Computed values

Q: What does r²SCAN give for an Y_Nb center in hexagonal NbB2 (doped with 6.25% yttrium)?
A: The density of electronic states g(E) within roughly 0.4 eV on either side of the Fermi level is 0.308 states/eV per atom.

Q: What does r²SCAN give for an O_F center in alpha-AlF3 in No. 167 (substitution level 1/24)?
A: The substitution energy E_sub is 3.76 eV.

Task: estimate the HSE result for the (100) surface of TaNiSi in Pnma (12.3 Å film).
Answer: workfunction 4.87 eV

Task: estimate the GGA-PBEsol result for AgAuScY in No. 99.
Answer: average volume per atom 20.8 Å³/atom